1. cubic Al3GaP4 in P-43m, No. 215, interstitial Mn (Mn_i), an ordered alloy: r²SCAN shortest Mn–P bond length, q = +2 2.40 Å, shortest Mn–P bond length, q = +1 2.39 Å, shortest Mn–P bond length, q = 0 2.37 Å